Simulation summary

cubic Mo (molybdenum) (Im3̄m), Si-N pair (Si on Mo's site and interstitial N), 108-site supercell | PBEsol on rescaled r2SCAN geometries (remark: not checked against measurements; the interaction reaches far, so further shells and periodic images may matter) | binding energy Eb in the most energetically favorable arrangement identified (positive values indicate attraction) 0.653 eV
hydrogen interstitial (H_i) in amorphous In-Hf oxide with In:Hf = 5:1, mean over sites | r2SCAN + transition-state theory (remark: a learned potential made the glass; not checked against measurements) | lg(k/s⁻¹) of the lowest-barrier H⁺ hop to a different O at 100 °C, charge state +1 4.9 | lg(k/s⁻¹) of the lowest-barrier H⁺ hop to a different O at 250 °C, charge state +1 7.2 | lg(k/s⁻¹) of the lowest-barrier H⁺ hop to a different O at 400 °C, charge state +1 8.5
shorted capacitor of wurtzite Al0.67Sc0.33N (0001) on Mo(110) and under Ti-ended TiN(111), 8 cation planes thick, ordered alloy with zigzag chains of the rarer cation, bcc Mo and rock-salt TiN strained to fit the film, abrupt single-domain model, polarized toward the top interface, at the interface that the polarization points away from | r2SCAN+rVV10 (remark: not checked against measurements; the top electrode is strained by up to 5.6%) | areal density of N(film)–Mo(electrode) contacts 19.3 per nm² | shortest N(film)–Mo(electrode) distance 2.07 Å | interatomic distance averaged over N(film)···Mo(electrode) contacts 2.32 Å | areal density of Al(film)–Mo(electrode) contacts 13.3 per nm² | shortest Al(film)–Mo(electrode) distance 2.66 Å | interatomic distance averaged over Al(film)···Mo(electrode) contacts 2.92 Å
an extra Re atom in amorphous Ta4N, relaxed from the largest voids, mean over sites | RPBE on r2SCAN geometries (remark: the same calculation in r2SCAN missed its lab check; a learned potential made the glass; other atoms move most in some hops; single hops understate the barrier to diffusion) | lowest single-hop migration barrier 2.01 eV | transition-state solution energy for the easiest hop, relative to bulk rhenium 1.91 eV
hexagonal MoSi₂ (molybdenum disilicide) (P6₂22), (101̄1) facet, C40 structure, 17.0 Å slab, relaxed in the 1×1 cell, a cut that shares one atomic plane's atoms between the two sides, with Si outermost on both sides | r²SCAN (remark: r2SCAN probably overstates the clean faces' magnetism; treated as a metal, though r2SCAN gives it a small gap) | work function φ 4.65 eV; vs experimental value: MoSi2 (I4/mmm): work function = 4.73 eV
cubic NiAl (nickel monoaluminide) (Pm3̄m), randomly placed Mg atoms on Al sites, 25.0 per 100 lattice sites, or 50% of the Al sites | LDA on PBEsol geometries | density of states at the Fermi level 0.49 states/(eV atom)
HfZrO4 (Pc), Si on Hf's site next to a vacancy of O, on the O site with 2 Hf + 1 Zr neighbours at a mean 2.11 Å, net spin 0 μB at charge 0 and 1 μB at charge -1, in a metastable form at charge 0 | HISS (remark: the host also self-traps holes; such values missed their lab check) | vertical emission energy for recombination of a valence band hole with the defect in charge state -1 4.20 eV | optical ionization energy (vertical) for hole detrapping from charge 0 6.48 eV
aqueous oxidation of the Si-As bond of SiH2(OH)-AsH2 (a cluster model of arsenic-doped silicon) by ClO⁻, 3 further explicit waters, etchant at 1 mol/L, one-step oxidation | PBE0-D3(BJ)/SMD//B3LYP-D4 (remark: this method missed its lab check) | Gibbs free energy of the reactant complex relative to the separated reactants at 25 °C 12.7 kJ/mol | Gibbs energy of the transition state relative to the separated reactants (Si-O forms, As-O forms, Si-As breaks and O-Cl breaks, 25 °C) 38.6 kJ/mol | relative free energy of the product complex (PC) at 25 °C, with the sum of the isolated reactants set to zero -334.9 kJ/mol
the second transition state in the aqueous cleavage of the Ge-Ge bond of Ge(GeH3)(OH)F-GeH3 (a cluster model of germanium) by OH⁻, 3 further explicit waters, etchant at 1 mol/L, associative path; at this point: Ge-Ge breaks | ωB97M-V/SMD//B3LYP-D4 | Ge–Ge(leaving group) Wiberg bond index 0.11 | net atomic charge of the germanium centre from intrinsic atomic orbitals 1.36 e | leaving-germanium IAO charge -0.38 e
reaction 4 Al(C2H5)3(g) + TiCl4(g) → Ti(s) + 4 Al(C2H5)2Cl(g) + 4 C2H4(g) + 2 H2(g) | RPBE//rev-vdW-DF2 (remark: this method missed its lab check, putting depositions too far uphill) | reaction free energy ΔG(T = 200 °C, pi = 1 bar for each gas) -0.61 eV | reaction free energy ΔG(T = 300 °C, pi = 1 bar for each gas) -1.27 eV
supported Co3 cluster on low-cristobalite SiO₂(101) covered with OSiMe3 at 2.4 groups/nm² and OH at 2.4 groups/nm² | r2SCAN+rVV10 (remark: this method missed its lab check; reactions weren't searched for, so a lower one may exist) | energy difference E(surface bonds broken) − E(lowest intact form) -2.24 eV
orthorhombic HfO₂ (hafnium oxide) (Pca2₁), interstitial H atom next to Si at the Hf position (Hᵢ–Si_Hf), charge 0, spin 1/2, about C1 symmetry, nucleus: O with 3 Hf at 2.06 to 2.13 Å, 2.78 Å from the atom with the most spin | r2SCAN on HSE06 geometries (remark: this charge is never the stable one; the electron may be partly the host's own; in a test radical the isotropic part was over 25% off the all-electron value) | ¹⁷O isotropic hyperfine coupling constant -21.0 MHz | anisotropic ¹⁷O hyperfine coupling constant b (A∥ = a + 2b) -3.90 MHz
the gas-phase oxidative addition Pt(CH2CHCH2)2 + N2H4 → Pt(CH2CHCH2)2(NH2)2 | PW6B95-D3(BJ)//ωB97X-D3(BJ) (remark: the same calculation in ωB97M-V missed its lab check on activation energies; spin-contaminated) | singlet TS enthalpy relative to isolated reactants (T = 298 K) 214.3 kJ/mol
polar orthorhombic (Pca21) Hf0.5Zr0.5O2 with N on 3.12% of the anion sites and compensating vacancies on 1.56% of the O sites, (111) film at 0% biaxial strain, one quasi-random Hf16Zr16O61N2 cell, lowest unconstrained path found for polarization reversal in 32 formula units | HSE06 on r2SCAN+rVV10 geometries | calculated band gap Eg (at the transition state) 4.89 eV
clean (110) surface of GaAs, Cl atom (in Cl3Si; bonded to Si; one of 6 alike) of the adsorbed product of the step Si2Cl6 → SiCl3* + SiCl3* (SiCl3 = trichlorosilyl), coverage 0.74 per nm² | PBEsol ΔSCF on r2SCAN+rVV10 geometries (remark: not checked against measurements; the product may have lower forms) | Cl 2p3/2 XPS chemical shift referenced to the Cl atom bonded to Si in the free Si₂Cl₆ molecule -2.17 eV
transition structure for CuH(CH₃)I formation from CuI and CH₄ by gas-phase oxidative addition, triplet path | ωB97X-D3(BJ) | imag. freq. (abs. value) 1315 cm^-1 | Σq_Hirshfeld (atoms of reactant 1) 0.09 e | summed atomic spin populations Σρ_spin of the reactant 1 fragment 1.19
Ni(111): cyclo[C(CH₃)(NCH₃)N(CH₃)SiH]* → cyclo[C(CH₃)(NCH₃)N(CH₃)Si]* + H* | harmonic transition-state theory on r2SCAN+rVV10//rev-vdW-DF2 (remark: the same calculation in rev-vdW-DF2 missed its lab check on barriers; a bond is so stretched that an adsorbate may be little more than its pieces; no saddle was found on the path) | base-10 logarithm of the per-site reverse rate constant in s⁻¹ at 300 °C and unit coverages 9.5
aqueous WO₂(OH)-OWO₂OH + H₃PO₄ reaction (W–O cleavage, WO₃ cluster model), 6 further explicit waters, etchant at 1 mol/L, a path on which the metal first binds the new group | LC-ωPBE-D3(BJ)/SMD//B3LYP-D4 (remark: this method missed its lab check; the vibrations don't confirm a saddle; includes the metal's uptake of water; the metal may hold too few waters; forms with a further bridge, which can be much lower, were left out) | Gibbs free energy change ΔG on going from the separated reactants to the second TS (W–O scission) at 25 °C -27.5 kJ/mol
O vacancy with added H and OH near the interface of amorphous SiO2 on monolayer MoS2, 1.8 Å into the amorphous SiO2 from interface 1 | HSE06+D3(BJ) (remark: one site in one model; shallow levels aren't counted; a lower structure may be missing) | stable charge state across the band gap of monolayer MoS₂ 0.00 e
Ir(100): cyclo[CCCH₂CH₂CHCHCH₂CH₂]* → cyclo[CCCH₂CH₂CCHCH₂CH₂]* + H* | harmonic transition-state theory on optB88-vdW//rev-vdW-DF2 (remark: the same calculation in rev-vdW-DF2 missed its lab check on barriers) | 200 °C forward rate constant, log10(k/s⁻¹) 11.2 | 300 °C forward rate constant, log10(k/s⁻¹) 11.6 | 400 °C forward rate constant, log10(k/s⁻¹) 11.8 | base-10 logarithm of the per-site reverse rate constant in s⁻¹ at 300 °C and unit coverages 7.0
amorphous In-Zn oxide (In:Zn = 5:1), O atom (bonded to 4 In; 3.22 Å from the defect) at an O vacancy holding one H (charge -1; as H on metal; the missing O was bonded to 3 In; nearest metals In at 1.7 Å, In at 1.9 Å, In at 2.3 Å, Zn at 3.0 Å and In at 3.8 Å) | LAK on r2SCAN geometries (remark: such values missed their lab check; a learned potential made the glass; it may ionize in a larger cell; metals trap two of the electrons, and in HSE06 such forms are almost never as stable as charge +1) | ¹⁷O QCC (C_Q) 1.49 MHz
interstitial O in amorphous In-Ga-Zn oxide (In:Ga:Zn = 4:1:1), charge -1, with O bonded to In at 2.13 Å, In at 2.15 Å | r²SCAN (remark: a learned potential made the glass) | Bader charge on that O atom -0.77 e
amorphous gallium-zinc oxide (1:1 Ga:Zn), Zn atom (bonded to 4 O at 1.94 to 2.17 Å), defect-free, quenched sample 8 | HSE06 on r2SCAN geometries (remark: such values missed their lab check; a learned potential made the glass) | ⁶⁷Zn quadrupolar coupling constant C_Q 22.5 MHz
SiO₂/4H-SiC(11̄00), Si atom (bonded to 3 C at 1.94 to 1.96 Å; 0.0 Å from the defect's centre; 0.2 Å into the 4H-SiC from the interface) at a Si dangling bond (backed by three C) (charge -1; 0.2 Å into the 4H-SiC from the interface) in a stack | PBEsol ΔSCF on HSE06 geometries (remark: atoms' shifts narrowly missed their lab check; one small model of the interface; the frozen core made Si's shifts 12% too large in test molecules) | Si 2p XPS chemical shift from the mean binding energy in the defect-free 4H-SiC interior -2.10 eV | initial-state Si 2p CLS vs. the mean line of the defect-free 4H-SiC interior -1.97 eV | final-state contribution to the Si 2p core-level shift relative to the mean line inside defect-free 4H-SiC -0.13 eV
In_Al near the a-Al₂O₃/a-InGa₃Zn₂O₈ interface, 5.2 Å into the amorphous Al2O3 from interface 1, at a site bonded to 6 O | HISS (remark: one site in one model; shallow levels aren't counted; a stable charge may be missing) | Fermi-level-independent charge state in the band gap of amorphous InGa₃Zn₂O₈ 0.00 e
reactant-side complex (gas-phase ligand exchange, In(CH₃)₂F + Al(CH₃)₃ → In(CH₃)₃ + Al(CH₃)₂F), singlet | ωB97X-D3(BJ) | r_Al–F (bond formed during the reaction) 3.70 Å | aluminum-fluorine bond order from Mayer analysis for the bond that the reaction forms 0.00
uncovered (110) face of tantalum, surface Ta atom (bonded to 10 Ta, and to Cl of the adsorbate; 0.1 Å above the adsorbate-free surface's top heavy atom; one of 9 alike) beside the adsorbed product of the step TaCl5 → TaCl4* + Cl*, coverage 0.81 per nm² | RPBE ΔSCF on r2SCAN+rVV10 geometries (remark: its lab check passed, but had no case like this; the product may have lower forms) | Ta 4f7/2 BE (vs. EF, one-point calibration to experiment) 22.12 eV | ΔBE(Ta 4f7/2) vs. the substrate peak 0.55 eV
amorphous indium gallium zinc oxide with an atomic ratio of In:Ga:Zn = 5:1:3, Zn atom (bonded to 4 O; 2.48 Å from the defect) at interstitial H (charge -1; as H on metal; nearest metals Zn at 1.7 Å, In at 1.9 Å, Zn at 2.5 Å, Ga at 2.9 Å and In at 3.2 Å) | HSE06 on r2SCAN geometries (remark: such values missed their lab check; a learned potential made the glass; usually not the lowest form at this charge) | ⁶⁷Zn quadrupolar coupling constant C_Q -24.9 MHz
gaseous In(OEt)3, name: triethoxoindium | binary-encounter-Bethe (BEB) theory on G0W0 levels//ωB97X-D3(BJ) (remark: not checked against measurements) | total electron-impact ionization cross section at 70 eV 27.2 Å² | total electron-impact ionization cross section at 100 eV 27.0 Å² | total electron-impact ionization cross section at 200 eV 22.2 Å² | total electron-impact ionization cross section at 500 eV 13.4 Å² | total electron-impact ionization cross section at 1000 eV 8.26 Å²
elementary step Co(PF₃)₄* + * → Co(PF₃)₃* + PF₃* on Co(0001) | optB88-vdW//rev-vdW-DF2 (remark: this method puts whole depositions too far uphill; a bond is so stretched that an adsorbate may be little more than its pieces; a ligand is bound by another atom than usual) | ΔEr (each adsorbed species calculated separately) -1.69 eV
amorphous In-Ga-Zn oxide (In:Ga:Zn = 1:3:6), H atom (neighbours Ga at 1.58 Å (which has 3 O), Ga at 1.96 Å (4 O); nearest O at 2.42 and 2.56 Å) at interstitial H (charge -1; as H on metal; nearest metals Ga at 1.6 Å, Ga at 2.0 Å, Ga at 2.9 Å, In at 3.0 Å and Zn at 3.3 Å) | r²SCAN (remark: such values missed their lab check, which had only other elements; a learned potential made the glass; usually not the lowest form at this charge) | C_Q (e²qQ/h) of ²H 0.069 MHz | quadrupole asymmetry parameter η 0.34
the reaction SiF2I2* → SiF2I* + I* on Si/Ti-terminated Ti5Si3(0001) | harmonic transition-state theory on r2SCAN+rVV10//rev-vdW-DF2 (remark: the same calculation in rev-vdW-DF2 missed its lab check on barriers; run without spin, with rev-vdW-DF2's change with spin added; the program warned about an electronic state; an adsorbate has partly split; it probably has a faster way to split) | 200 °C forward rate constant, log10(k/s⁻¹) 11.0 | 300 °C forward rate constant, log10(k/s⁻¹) 11.3 | 400 °C forward rate constant, log10(k/s⁻¹) 11.5